crystal; space group; system; functional; remark; result; experimental value
hexagonal Mg3N2; #194; -2.25% isotropic strain within the (0001) plane; HSE06; -; "a-axis length 3.376 Å; unit-cell parameter c 12.19 Å; crystal density 2.786 g/cm³; ⟨dNN⟩ 2.046 Å; shortest N nearest-neighbour distance 1.949 Å; maximum distance from N to its first-shell neighbors 2.178 Å"; unstrained Mg3N2 (Ia-3): density = 2.71 g/cm³ (specific gravity)
rhombohedral KFrI2; #166; +1.5% isotropic strain within the (0001) plane; r2SCAN; -; "a-axis length 5.346 Å; unit-cell parameter c 25.98 Å; crystal density 3.997 g/cm³; ⟨dNN⟩ 3.698 Å; shortest K nearest-neighbour distance 3.620 Å; maximum distance from K to its first-shell neighbors 3.620 Å"; -
Ir4PtAl5; P4/mmm; -; r2SCAN; -; "a-axis length 2.937 Å; unit-cell parameter c 15.83 Å; crystal density 13.36 g/cm³; ⟨dNN⟩ 2.600 Å"; -
tetragonal WNbVC3; #107; -; r2SCAN; -; "a-axis length 3.077 Å; unit-cell parameter c 13.06 Å; crystal density 9.772 g/cm³; ⟨dNN⟩ 2.099 Å; shortest Nb nearest-neighbour distance 2.102 Å; maximum distance from Nb to its first-shell neighbors 2.311 Å"; -
L12 Co3Ti; -; -1.2% isotropic strain within the (111) plane; r2SCAN; doubtful; "a-axis length 3.565 Å; crystal density 8.232 g/cm³; ⟨dNN⟩ 2.505 Å; shortest Ti nearest-neighbour distance 2.505 Å; maximum distance from Ti to its first-shell neighbors 2.537 Å; ε⊥ (normal to the (111) plane) 0.665 %"; unstrained Co3Ti (cubic, Pm-3m): a = 3.613 Å
BN; F-43m; +0.5% biaxial strain in the (111) plane; r2SCAN; -; "a-axis length 3.624 Å; crystal density 3.462 g/cm³; ⟨dNN⟩ 1.564 Å; shortest N nearest-neighbour distance 1.564 Å; maximum distance from N to its first-shell neighbors 1.571 Å; ε⊥ (normal to the (111) plane) -0.079 %"; unstrained BN (cubic, F-43m): a = 3.616 Å (300 K), density = 3.5 g/cm³ (approximate)
monoclinic Al3ScN4; #6; -; r2SCAN; -; "a-axis length 5.043 Å; lattice constant b 3.202 Å; unit-cell parameter c 5.609 Å; crystal density 3.336 g/cm³; ⟨dNN⟩ 1.903 Å; β (conventional cell) 90.32 °"; -
Nb6WAl; Pm-3; -; r2SCAN; -; "a-axis length 5.195 Å; crystal density 9.099 g/cm³; ⟨dNN⟩ 2.635 Å"; -